First-principles data

ScNi6Sn6 [P6/mmm]
functional: r2SCAN
electronic DOS at the Fermi energy: 0.41 per eV per atom

Ti4TaIr5 [P4/mmm]
functional: r2SCAN
electronic DOS at the Fermi energy: 0.75 per eV per atom

μ-Mo6Co7
functional: r2SCAN
electronic DOS at the Fermi energy: 0.85 per eV per atom

Sr2In3Al [P3m1]
functional: r2SCAN
electronic DOS at the Fermi energy: 0.10 per eV per atom

CaSc3In4 [R-3m]
functional: r2SCAN
electronic DOS at the Fermi energy: 0.66 per eV per atom

Ca2ScPt3Si4 [P-4m2]
functional: r2SCAN
electronic DOS at the Fermi energy: 0.46 per eV per atom

LiBaTe2 [P4/nmm]
functional: r²SCAN+rVV10
electronic DOS at the Fermi energy: 0.12 per eV per atom

WCoB [P21/m]
functional: r2SCAN
electronic DOS at the Fermi energy: 0.46 per eV per atom

La3Ge5 [P-62c]
functional: r2SCAN
electronic DOS at the Fermi energy: 0.25 per eV per atom

Co2RhIr9 [P4/mmm]
functional: r2SCAN
electronic DOS at the Fermi energy: 0.91 per eV per atom

Ba7Cu3 [P63mc]
functional: r2SCAN
electronic DOS at the Fermi energy: 0.89 per eV per atom

ScCuGa [P-6m2]
functional: r2SCAN
electronic DOS at the Fermi energy: 0.45 per eV per atom